- R-3c Zr3O(0001) on top of Fm-3m HfO2(111): r2SCAN+rVV10 shortest distance across 2.08 Å, interface dipole 0.90 eV
- amorphous Si0.9Al0.1O1.95 on top of SiGe3: r2SCAN with hybrid band edges (remark: a learned potential made the glass; this method failed its lab check) electron barrier 4.417 eV, hole barrier 4.084 eV
- RuGa/β-Ga2O3(100) Schottky junction: r2SCAN interface energy 0.87 J/m²
- type-A CoSi2 contact on Si(111), CoSi2(111)∥Si(111), with C dopant atoms on interfacial Si sites, 1.95×10¹⁴ cm⁻²: r2SCAN (remark: another sort of site lies lower; the contact is strongly strained; a lone dopant may differ; an idealized interface; this method failed its lab check) segregation energy (from the interior of Si) -0.07 eV, segregation energy (from the interior of CoSi2) -1.73 eV, partition energy (inside CoSi2 less inside Si) 1.66 eV
- Pm-3n V3Si(100) contact to P4_2/mnm NiF2(100): r2SCAN+rVV10 with HSE06 band edges (remark: this method failed a lab check: a barrier's change between two metals on one substrate) electron barrier 2.11 eV, hole barrier 3.88 eV
- P6/mmm ScB2(10-11) on top of Fm-3m CaS(100): r2SCAN+rVV10 (remark: this method failed a lab check: work of separation) work of separation 0.84 J/m²
- In0.6875Al0.125Ga0.1875As/In0.5625Ga0.4375As on InP(001): HSE06 + SOC electron barrier from the first layer into the second -0.075 eV, hole barrier from the first layer into the second -0.032 eV, computed first layer's gap 0.708 eV, computed second layer's gap 0.601 eV
- amorphous AlO1.29N0.14 on top of 1L-MoS2: dielectric-dependent PBE0 (remark: a learned potential made the glass; this method failed its lab check) computed insulator gap 6.480 eV
- I-43d Y2C3(110) on top of Pm-3n V3Sn(110): r2SCAN+rVV10 work of separation 4.20 J/m², shortest distance across 1.92 Å, contact potential -1.12 eV
- P6_3/mmc Ti2InN(0001) on top of Pnma CoB(001): r2SCAN+rVV10 work of separation 6.59 J/m², shortest distance across 2.34 Å, contact potential -0.47 eV
- P6_3/mmc PdTe(10-10) on top of I4/mmm Pa(110): r2SCAN+rVV10 work of separation 1.92 J/m², shortest distance across 2.75 Å, contact potential 1.29 eV
- CaZrO3/AgNbO3 interface, strained to KTaO3 (001): a dielectric-dependent hybrid + SOC (remark: this method failed a lab check: barrier for electrons) electron barrier from the first layer into the second -2.680 eV
- AlxGa1−xN (x = 0.25)/AlxGa1−xN (x = 0.5) interface, strained to AlN (0001): HSE06 + SOC (remark: this method failed a lab check: barrier for holes) hole barrier from the first layer into the second 0.196 eV
- P6_3/mmc Ti(10-11) contact to F-43m CdS(110): r2SCAN+rVV10 with HSE06 band edges (remark: this method failed a lab check: a barrier's change between two metals on one substrate) electron barrier 0.13 eV, hole barrier 1.98 eV [measured: Ti on CdS: Schottky barrier for electrons 0.84 eV (300 K, n-type; average where reported values spread)]
- TiCu2Al/InP(110) Schottky junction: r2SCAN with HSE06 band edges (remark: this method failed its lab check) electron barrier 0.13 eV, hole barrier 1.21 eV
- R3m InSe(0001) on top of I4/mmm Ba2ZnN2(101): r2SCAN+rVV10 work of separation 0.44 J/m², shortest distance across 3.43 Å, interface dipole 2.74 eV